AlPt8 [I4/mmm]
functional: revTPSS
remark: doubtful: it includes the strain energy of another functional's geometry
E_f: -0.32 eV/atom